Simulation summary

We ran DFT (PBEsol) on Al6As5N (space group P31m) and found that its electron effective mass is 0.13 m_e.
We ran MS2 on Sn5Si3C4Ge4 (space group Cm) (remark: doubtful: it includes the strain energy of another functional's geometry) and found that its formation energy is 0.39 eV/atom.
We ran HISS on the (0 1 0) Ca2Pt2In surface (space group C2/c) (5.6 Å film) (remark: doubtful: it includes the strain energy of another functional's geometry) and found that its surface energy is 0.92 J/m2.
We ran HSE06 hybrid DFT on NbVInC (space group P-3m1) and found that its formation energy is -0.51 eV/atom.
We ran SOGGA on a neutral missing Pd atom (v_Pd) (site 1 of 4) in Pd7Cu3 (space group C2/m) (30-atom cell) and found that its density of states within about 0.4 eV of the Fermi level is 1.120 states/eV per atom.
We ran optB86b-vdW on the (1 0 0) InAl2As2Sb surface (space group I-4m2) (10.6 Å film) and found that its electron affinity is 4.36 eV.
We ran HISS on the (0001) CmCl3 surface (space group P63/m) (4.1 Å film) and found that its electron affinity is 2.51 eV.
When Sr3Cu2AgZn3 (space group P-62c) is calculated with r2SCAN meta-GGA, the volume is 23.2 Å³/atom.
When Mg2Al4Si5O18 (space group Cccm) is calculated with DFT-LDA, the calculated widest gap near the Fermi level is 4.800 eV and the calculated gap between filled and empty levels is 4.800 eV.
When a neutral missing Mg atom (v_Mg) in CsLiMgS2 (space group C2/m) (30-atom cell, from the pure elements) is calculated with r2SCAN meta-GGA, the formation energy is 6.07 eV.
When a (10-11)-oriented film of MgPd6Ga8 (about 12 Å thick (on the ordered crystal's own axes), with Sn for the outermost Ga) is calculated with HSE06 hybrid DFT, the work function is 4.53 eV.
We ran DFT (PBEsol) on substitutional Mn on the Rh site (Mn_Rh) in RuRhCo (space group P3m1) (1 in 9) and found that its substitution energy is -0.01 eV.
We ran HISS on ScNbN2 (space group P63/mmc) and found that its calculated smallest direct gap is 0.671 eV.
We ran r²SCAN+rVV10 on the (0 1 0) KBa2BiO5 surface (space group Immm) (12.9 Å film) and found that its ionization potential is 4.99 eV.
We ran HISS on the (010) surface of Cs2AgVS4 (space group Fddd) (7.0 Å film) and found that its calculated smallest direct gap is 2.923 eV.
We ran rMS-RPBEl on Hf substituting for V in VWMoRu (space group F-43m) (1 in 8) and found that its density of states within about 0.4 eV of the Fermi level is 0.895 states/eV per atom.
When the (100) surface of CaRhP (space group I41md) (8.2 Å film) is calculated with DFT-LDA (remark: doubtful: it includes the strain energy of another functional's geometry), the surface energy is 1.40 J/m2.
We ran HSE06 hybrid DFT on a neutral missing Zr atom (v_Zr) in YZrAs (space group I4/mmm) (30-atom cell, from the pure elements) (remark: doubtful: it includes the strain energy of another functional's geometry) and found that its formation energy is 0.48 eV.
When the (1 1 0) V3Cr5 surface (space group P4/mmm) (8.1 Å film) is calculated with HSE06 hybrid DFT, the calculated band gap is 0.00 eV.
When Sr3Pt (space group P312) is calculated with r2SCAN meta-GGA, the density of states within about 0.4 eV of the Fermi level is 0.602 states/eV per atom.
When substitutional Te on the At site (Te_At) (site 2 of 3) in K4NaAt5 (space group R-3m) (1 in 15) is calculated with DFT (PBEsol), the net spin moment of the cell is 1 μB and the largest spin moment on one atom is 0.680 μB.
We ran GAM on the (10-10) HfNi3Ge2 surface (space group P63/mmc) (3.5 Å film) (remark: doubtful: it includes the strain energy of another functional's geometry) and found that its surface energy is 1.89 J/m2.
When substitutional Pd on the Cu site (Pd_Cu) in TaRhCu4 (space group F-43m) (6.25% Pd) is calculated with HSE06 hybrid DFT, the density of states within about 0.4 eV of the Fermi level is 0.313 states/eV per atom.
When the (101) surface of Mg4SnSb (space group P4/mmm) (11.8 Å film) is calculated with DFT (PBEsol) (remark: doubtful), the density of states within about 0.2 eV of the Fermi level is 0.505 states/eV per atom.
We ran HSE12s on V substituting for Nb in Nb2MoNi (space group P4/mmm) (1 in 16) and found that its density of states within about 0.4 eV of the Fermi level is 0.595 states/eV per atom.
We ran DFT (PBEsol) on a (11-20)-oriented surface of dichromium carbide (Cr2C) (space group R-3m) (6.9 Å film) and found that its mean distance to the nearest neighbour is 1.899 Å, its distance between the film's outermost nuclei is 5.682 Å and its shortest distance between two atoms is 1.869 Å.
We ran vdW-DF3-opt2 on the (11-20) PdGaO2 surface (space group R-3m) (5.9 Å film) and found that its ionization potential is 5.30 eV.
When a neutral missing Ga atom (v_Ga) (next to 1 N) in Ga2NAs (space group Cm) (32-atom cell) is calculated with DFT (PBEsol), the density of states within about 0.4 eV of the Fermi level is 0.164 states/eV per atom.
We ran MS0 on the (110) surface of TaWSi4 (space group P4/mmm) (4.6 Å film) (remark: doubtful: it includes the strain energy of another functional's geometry) and found that its surface energy is 2.34 J/m2.
We ran AM05 on TlScO2 (space group Ima2) and found that its calculated band gap is 2.75 eV.
When Fe6PdNi5 (space group Cmmm) is calculated with HSE06 hybrid DFT, the density of states within about 0.4 eV of the Fermi level is 0.401 states/eV per atom, the spin polarisation near the Fermi level is -49.96 % and the largest spin moment on one atom is 3.295 μB.
We ran r2SCAN meta-GGA on the (1 1 0) Fr2ScAgCl6 surface (space group Fm-3m) (14.7 Å film) and found that its calculated smallest direct gap is 3.685 eV.